Simulation summary

At the harmonic transition-state theory on r2SCAN+rVV10//rev-vdW-DF2 level, the reaction Ru(CH2CHCHCH2)(PhEt)* + O* → Ru(CH2CHCHCH2)* + cyclo[C(CH2CH3)CH(O)CHCHCHCH]* on Ru(10-11) (PhEt: ethylbenzene) (remark: the same calculation in rev-vdW-DF2 missed its lab check on barriers; an adsorbate's ring lies on the surface, and has nearly left its metal; a lower path, on which other bonds change too, may exist; further bonds break past the saddle) shows a log10 k_fwd (s⁻¹ per site, unit coverages) at 200 °C of -28.4, a log10 k_fwd (s⁻¹ per site, unit coverages) at 300 °C of -20.9 and a log10 k_fwd (s⁻¹ per site, unit coverages) at 400 °C of -15.6.
According to harmonic transition-state theory on r2SCAN+rVV10//rev-vdW-DF2, the formation of CH₃N(CH₂)NH₂* and H* from (CH₃)₂NNH₂* on the Rh(111) slab with EtCp preadsorbed at a surface density of 1.9 nm⁻² (supercell area of 1.57 nm²) (remark: the same calculation in rev-vdW-DF2 missed its lab check on clean surfaces' barriers; the slab's lower magnetic state isn't used; may be too fast, as any rise to the separated fragments isn't counted) has a log10 k_fwd (s⁻¹) at 200 °C of 6.7, a log10 k_fwd (s⁻¹) at 300 °C of 7.8 and a log10 k_fwd (s⁻¹) at 400 °C of 8.6.
At the harmonic transition-state theory on rev-vdW-DF2 level, the surface reaction Mo(C₆H₆)₂* → Mo(cyclo[CCHCHCHCHCH])(C₆H₆)* + H* on Mo(321) with a preadsorbed NH coverage of 10.8 per nm² (supercell area of 1.67 nm²) (remark: this method missed its lab check on clean surfaces' barriers; an adsorbed state may be short-lived; it may split as it lands; may be too fast, as any rise to the separated fragments isn't counted) shows a log10 k_fwd (s⁻¹) at 200 °C of 7.0, a log10 k_fwd (s⁻¹) at 300 °C of 7.9 and a log10 k_fwd (s⁻¹) at 400 °C of 8.6.
At the harmonic transition-state theory on r2SCAN+rVV10//rev-vdW-DF2 level, the reaction cyclo[C(O)CCH2CHCCCH2CH2]* → cyclo[CCCH2CH2CCCH2CH]* + O* on Ir(100) (remark: the same calculation in rev-vdW-DF2 missed its lab check on barriers) shows a log10 k_fwd (s⁻¹) at 200 °C of -1.8, a log10 k_fwd (s⁻¹) at 300 °C of 0.9, a log10 k_fwd (s⁻¹) at 400 °C of 2.7 and a log10 kb (s⁻¹ per site, unit coverages) at 300 °C of 1.8.